Computed values

Calculations on the point defect Ta_Mo (next to 6 S) in trigonal CrMo3S4Se4 (space group P3m1, #156) (1 out of 9) with r²SCAN+rVV10 (remark: doubtful: the moment doesn't fit the electron count, so bands are partly filled on this k-mesh) yield a total spin magnetic moment of the cell of 5.984 μ_B and a largest local magnetic moment (spin contribution) of 2.175 μ_B.
With revPBE+D3(BJ), we obtain for the neutral point defect V_As in tetragonal ordered InP0.5As0.5 (space group P-4m2, #115) (32-atom host supercell) (remark: doubtful: the moment doesn't fit the electron count, so bands are partly filled on this k-mesh) a total spin magnetic moment of the cell of 0.789 μ_B and a largest local magnetic moment (spin contribution) of 0.097 μ_B.
With PBE+D3(BJ), we obtain for the point defect P_Se in trigonal Sn3S4Se2 (space group P-3m1, #164) (1 out of 8) (remark: doubtful: the moment doesn't fit the electron count, so bands are partly filled on this k-mesh) a total spin magnetic moment of the cell of 0.778 μ_B and a largest local magnetic moment (spin contribution) of 0.155 μ_B.
Calculations on the point defect Ge_In in rhombohedral ordered In0.5Ga1.5S3 (space group R3, #146) (1 out of 4) with r²SCAN (remark: doubtful) yield a total spin magnetic moment of the cell of 0.250 μ_B and a largest local magnetic moment (spin contribution) of 0.044 μ_B.
With r²SCAN, we obtain for the point defect S_P (site 1 of 3) in rhombohedral ordered AlP0.75Sb0.25 (space group R3m, #160) (1 out of 12) (remark: doubtful) a total spin magnetic moment of the cell of 0.225 μ_B and a largest local magnetic moment (spin contribution) of 0.007 μ_B.
With PBE+D3, we obtain for the neutral point defect V_As in monoclinic ordered AlAs0.25Sb0.75 (space group Cm, #8) (32-atom host supercell) (remark: doubtful: the moment doesn't fit the electron count, so bands are partly filled on this k-mesh) a total spin magnetic moment of the cell of 0.678 μ_B and a largest local magnetic moment (spin contribution) of 0.137 μ_B.
With LDA, we obtain for C substituting for N in willemite-II Si3N4 (space group I-43d) (1 in 16) a total spin magnetic moment of the cell of 1 μ_B and a largest local magnetic moment (spin contribution) of 0.224 μ_B.
Calculations on a neutral Al vacancy (site 1 of 3) in Al2O3 (space group R-3) (40-atom cell) with SCAN yield a total spin magnetic moment of the cell of 3 μ_B and a largest local magnetic moment (spin contribution) of 0.323 μ_B.
With PW91, we obtain for the neutral point defect V_Cd in rhombohedral InScCdO4 (space group R3m, #160) (28-atom host supercell) a total spin magnetic moment of the cell of 2 μ_B and a largest local magnetic moment (spin contribution) of 0.486 μ_B.
Calculations on the point defect Sb_Si (site 3 of 3) in monoclinic ordered Ge1.5Si1.5N4 (space group Pm, #6) (1 out of 6) with GGA-PBEsol (remark: doubtful) yield a total spin magnetic moment of the cell of 0.500 μ_B and a largest local magnetic moment (spin contribution) of 0.100 μ_B.
With GGA-PBE, we obtain for a neutral C vacancy in SiC (space group R3m) (under -1% of biaxial strain in the (111) plane, 54-atom cell) a total spin magnetic moment of the cell of 2 μ_B and a largest local magnetic moment (spin contribution) of 0.167 μ_B.
With AM05, we obtain for the neutral point defect V_In (next to 1 N) in orthorhombic AlIn3NP3 (space group Amm2, #38) (32-atom host supercell) a total spin magnetic moment of the cell of 1.009 μ_B and a largest local magnetic moment (spin contribution) of 0.328 μ_B.
With GGA-PBE, we obtain for a neutral O vacancy in MgCuO3 (space group R-3) (40-atom cell) a total spin magnetic moment of the cell of 6 μ_B and a largest local magnetic moment (spin contribution) of 0.494 μ_B.
Calculations on the point defect Hf_Sc (site 1 of 2) in tetragonal InSc2YN4 (space group P4mm, #99) (1 out of 8) with RPBE (remark: doubtful) yield a total spin magnetic moment of the cell of 0.330 μ_B and a largest local magnetic moment (spin contribution) of 0.044 μ_B.
Calculations on a vanadium-for-tungsten substitution (site 2 of 4) in trigonal ordered WS1.5Se0.5 (space group P3m1, #156) (dopant: V, 25%) with PBE+D3(BJ) (remark: doubtful: the moment doesn't fit the electron count, so bands are partly filled on this k-mesh) yield a total spin magnetic moment of the cell of 0.820 μ_B and a largest local magnetic moment (spin contribution) of 0.756 μ_B.
With GGA-PBEsol, we obtain for the neutral point defect V_In (site 1 of 5) in trigonal AlIn5N6 (space group P3m1, #156) (36-atom host supercell) a total spin magnetic moment of the cell of 2.96 μ_B and a largest local magnetic moment (spin contribution) of 0.569 μ_B.